Computed values

According to DFT (LDA), Ca2Pb3As3O12Br (space group P6_3/m) has a hole mass (harmonic mean over directions) of 1.192 m_e.
According to DFT-PBEsol, ScGaO3 (space group C2/c) has a hole mass (harmonic mean over directions) of 2.273 m_e, a shear modulus (Hill average) of 64.55 GPa, a Young's modulus (Hill average) of 170.8 GPa, a Poisson's ratio (Hill average) of 0.323 and a longitudinal speed of sound in a polycrystal of 7.306 km/s.
According to DFT-r2SCAN, BaPb4Te2S3 (space group Imm2) has a hole mass (harmonic mean over directions) of 0.186 m_e.
At the rVV10 level, a 2D sheet of Sn2PtS6 (space group C2/m) (N = 2 layers) (remark: doubtful) shows a hole mass (harmonic mean over directions) of 1.240 m_e.
At the DFT-PBEsol level, ZnInAsTe (space group R3m) (remark: doubtful: the gap is so narrow that the bands may be inverted) shows a hole mass (harmonic mean over directions) of 0.267 m_e.
At the DFT-PBEsol level, In6P5As (space group C2) shows a hole mass (harmonic mean over directions) of 0.084 m_e, a shear modulus (Hill average) of 31.31 GPa, a Young's modulus (Hill average) of 80.93 GPa, a Poisson's ratio (Hill average) of 0.292 and a Vickers hardness (empirical estimate) of 4.728 GPa.
At the DFT (LDA) level, a 2D sheet of ordered Cd0.5Hg0.5Te (space group P2_1/c) (N = 3 layers) shows a hole mass (harmonic mean over directions) of 0.981 m_e.
At the v2-sregTM level, a 2D sheet of beta-cuprous iodide (space group P-3m1) (N = 2 layers) shows a hole mass (harmonic mean over directions) of 0.586 m_e.
According to HSE12, Mn2CuAs2O8 (space group P-1) has a hole mass (harmonic mean over directions) of 2.304 m_e and a largest spin moment on one atom of 4.370 μB.
At the DFT-r2SCAN level, KBiSeTe (space group R3m) shows a hole mass (harmonic mean over directions) of 1.705 m_e.
According to r²SCAN+D3(BJ), Hf3Pt2Se10 (space group C2/m) has a hole mass (harmonic mean over directions) of 0.595 m_e.
According to rSCAN, zircon-type ScVO4 (space group I41/amd) has a hole mass (harmonic mean over directions) of 3.530 m_e.
According to rVV10, a 2D sheet of C3NH5Br (space group P-1) (N = 2 layers) (remark: doubtful) has a hole mass (harmonic mean over directions) of 8.002 m_e.
At the PBEsol+U+SOC level, CrPO5 (space group P4/n) (remark: doubtful) shows a hole mass (harmonic mean over directions) of 3.442 m_e.
At the DFT-r2SCAN level, ZrTi3Pd4In2Sb2 (space group C2) shows a hole mass (harmonic mean over directions) of 0.861 m_e.
At the TM level, K2Na2HgAs2 (space group R-3m) shows a hole mass (harmonic mean over directions) of 1.140 m_e.
At the rev-vdW-DF2 level, 3R-molybdenum ditelluride shows a hole mass (harmonic mean over directions) of 1.524 m_e.
According to mBJ, InGa2Al3P6 (space group R3) has a hole mass (harmonic mean over directions) of 0.389 m_e.
According to AM05, BaScCuSe3 (space group P2_1/m) has a hole mass (harmonic mean over directions) of 0.645 m_e.
At the DFT-r2SCAN level, Cd4ZnSe2S3 (space group P1) shows a hole mass (harmonic mean over directions) of 0.353 m_e and an energy of mixing from Cd4ZnS5 and Cd4ZnSe5 in the I-4 structure of 3.245 meV/atom.
At the mBEEF level, Ba4SbBr5 (space group C2/m) shows a hole mass (harmonic mean over directions) of 1.866 m_e.
At the DFT-r2SCAN level, Ag2Ga2SSe3 (space group C2) shows a hole mass (harmonic mean over directions) of 0.321 m_e and a median energy of the optical transitions of 5.133 eV.
At the DFT-r2SCAN level, layered lithium niobite shows a hole mass (harmonic mean over directions) of 0.661 m_e.
According to DFT-r2SCAN, K2Mg2CuAgSe4 (space group P-1) (remark: doubtful) has a hole mass (harmonic mean over directions) of 0.910 m_e.